Computed values

[r2SCAN] BiAgSr2O6 [No. 14], 600 K: lattice thermal conductivity = 2.4 W/mK, monoisotopic lattice thermal conductivity = 2.4 W/mK, phonon thermal conductivity for a grain size of 100 nm = 2.0 W/mK, phonon thermal diffusivity = 0.91 mm²/s, constant-volume heat capacity = 2.62 MJ/(m³ K), heat-capacity-weighted phonon–phonon linewidth in per cent of frequency = 5.6
[r2SCAN with spin–orbit coupling] LaYCu2O2Se2 [P4mm], electrons: Seebeck coefficient S at T = 900 K and doping concentration 1e+18 cm⁻³ = -562 uV/K, Seebeck coefficient S at T = 900 K and doping concentration 1e+19 cm⁻³ = -369 uV/K, Seebeck coefficient S at T = 900 K and doping concentration 1e+20 cm⁻³ = -212 uV/K, Seebeck coefficient S at T = 900 K and doping concentration 1e+21 cm⁻³ = -124 uV/K
[r2SCAN] Cs2NaAgF6 [Fm-3m], at 300 K: cubic anharmonic force as a percentage of the harmonic force at classical thermal displacements = 29, four-phonon percentage of the total scattering rate of heat-carrying phonons = 12, tunnelling contribution as a percentage of thermal conductivity = 11
[r2SCAN and r2SCAN+rVV10] Au3CsSe2 [No. 164]: ε(0) = 8.1
[HSE06 with spin–orbit coupling] AlSrGeF [No. 129], holes: Seebeck coefficient S at T = 300 K and doping concentration 1e+18 cm⁻³ = 35 uV/K, Seebeck coefficient S at T = 300 K and doping concentration 1e+19 cm⁻³ = 41 uV/K, Seebeck coefficient S at T = 300 K and doping concentration 1e+20 cm⁻³ = 82 uV/K, Seebeck coefficient S at T = 300 K and doping concentration 1e+21 cm⁻³ = 33 uV/K
[r2SCAN] AuLaOS [No. 67], 600 K: ω at 50% κph accumulation = 54 1/cm, ω at 90% κph accumulation = 337 1/cm
[r2SCAN] Nb6SrK2Cl18 [No. 148]: averaged K self-IFC = 11 N/m, averaged Sr self-IFC = 71 N/m, averaged Nb self-IFC = 298 N/m, averaged Cl self-IFC = 93 N/m
[r2SCAN+rVV10] InSb2Se [C2/m] (remark: has imaginary modes): most imaginary phonon frequency = -24 1/cm
[r2SCAN] Ba2YbB2O6Cl [No. 11], 600 K: lattice thermal conductivity = 0.99 W/mK, monoisotopic lattice thermal conductivity = 1.0 W/mK, phonon thermal conductivity for a grain size of 100 nm = 0.90 W/mK, phonon thermal diffusivity = 0.43 mm²/s, constant-volume heat capacity = 2.32 MJ/(m³ K), heat-capacity-weighted phonon–phonon linewidth in per cent of frequency = 7.3
[r2SCAN+rVV10 and r2SCAN] Cu2CrSe4 [P-42m]: second-order elastic constant C11 = 91.8 GPa, second-order elastic constant C12 = 17.7 GPa, second-order elastic constant C13 = 10.6 GPa, second-order elastic constant C33 = 34.8 GPa, second-order elastic constant C44 = 8.0 GPa, second-order elastic constant C66 = 17.4 GPa
[r2SCAN] UNa2TeO7 [No. 40] (remark: signs depend on the cell's orientation): piezoelectric constant e15 = -0.24 C m⁻², piezoelectric constant e24 = -0.08 C m⁻², piezoelectric constant e31 = -0.39 C m⁻², piezoelectric constant e32 = -0.34 C m⁻², piezoelectric constant e33 = -0.45 C m⁻²
[r2SCAN+rVV10] InZn2AgTe4 [No. 121]: vib. free energy (50 K) = 20 meV/atom, vib. free energy (100 K) = 12 meV/atom, vib. free energy (200 K) = -16 meV/atom, vib. free energy (298 K) = -57 meV/atom, vib. free energy (600 K) = -224 meV/atom, vib. free energy (1000 K) = -506 meV/atom
[HSE06] GaMgSm [No. 189]: intrinsic S at T = 300 K (DOS scattering model) = 3 uV/K, intrinsic S at T = 600 K (DOS scattering model) = 3 uV/K, intrinsic S at T = 900 K (DOS scattering model) = 2 uV/K
[r2SCAN+U] perovskite VHoO3: rms displacement of O along the a axis at 298 K = 0.070 angstrom, b-axis RMS displacement of O at 298 K = 0.075 angstrom, O c-axis RMS displacement at 298 K = 0.074 angstrom
[r2SCAN] MgLa2O2Se2 [No. 115], 600 K: ω at 50% κph accumulation (100 nm grains) = 83 1/cm, ω at 90% κph accumulation (100 nm grains) = 357 1/cm
[r2SCAN] Ga6Sr5O14 [No. 14]: Froehlich coupling parameter of the electron polaron = 2.24, polaron binding energy for electrons = 116 meV, m*_pol (electron) = 0.57 m_e, hole–LO-phonon Fröhlich coupling αh = 13.8, average LO phonon energy = 50 meV
[r2SCAN with spin–orbit coupling] SrTa2N4 [Cmcm], holes (remark: The undoped crystal's own electrons and holes change the coefficient by 10 μV/K or more up to 10¹⁸ per cm³ at 600 K and up to 10¹⁹ at 900 K, and the second set's often at heavier doping and lower temperature too. Those values, of which some even have their sign reversed, hang on the gap, and on giving electrons and holes the same relaxation time. r2SCAN usually makes a gap too narrow. HSE06 gives these bands a gap of 1.15 eV): Seebeck coefficient S at T = 900 K and doping concentration 1e+18 cm⁻³ = -149 uV/K, Seebeck coefficient S at T = 900 K and doping concentration 1e+19 cm⁻³ = 269 uV/K, Seebeck coefficient S at T = 900 K and doping concentration 1e+20 cm⁻³ = 382 uV/K, Seebeck coefficient S at T = 900 K and doping concentration 1e+21 cm⁻³ = 195 uV/K
[r2SCAN] Cd2Ge2AsP3 [No. 5]: average static dielectric constant = 14.0, mean polar optical phonon energy = 35 meV, average phonon energy = 25 meV
[r2SCAN+U+rVV10] VO(SeO3)·H2O [No. 2]: vib. free energy (50 K) = 125 meV/atom, vib. free energy (100 K) = 123 meV/atom, vib. free energy (200 K) = 115 meV/atom, vib. free energy (298 K) = 101 meV/atom, vib. free energy (600 K) = 26 meV/atom, vib. free energy (1000 K) = -122 meV/atom
[r2SCAN] Cu2Nd2O5 [No. 55], 300 K: cubic anharmonic force as a percentage of the harmonic force at classical thermal displacements = 16, four-phonon percentage of the total scattering rate of heat-carrying phonons = 8, tunnelling contribution as a percentage of thermal conductivity = 20
[r2SCAN] Ga3SiCN3 [No. 6]: highest lattice vibrational frequency = 894 1/cm, highest long-wavelength LO phonon frequency ωLO = 894 1/cm, DOS-weighted average phonon frequency ωav = 469 1/cm, Debye temperature θD from the average phonon frequency = 900 K, largest gap in the phonon spectrum = 26 1/cm, vibrational energy at 0 K = 87.2 meV/atom
[PBEsol] Al8Fe4La [No. 139]: electrical resistivity along the a axis at 300 K = 44 μΩ·cm, ρ (I ∥ b) at 300 K = 56 μΩ·cm, electrical resistivity along the c axis at 300 K = 77 μΩ·cm
[r2SCAN] BaSi7P10 [No. 1]: mass-specific isochoric heat capacity at 298 K = 0.571 J g⁻¹ K⁻¹
[HSE06 with spin–orbit coupling] Sn5CaSe6 [No. 12], holes: Seebeck coefficient S at T = 300 K and doping concentration 1e+18 cm⁻³ = 290 uV/K, Seebeck coefficient S at T = 300 K and doping concentration 1e+19 cm⁻³ = 158 uV/K, Seebeck coefficient S at T = 300 K and doping concentration 1e+20 cm⁻³ = 88 uV/K, Seebeck coefficient S at T = 300 K and doping concentration 1e+21 cm⁻³ = 31 uV/K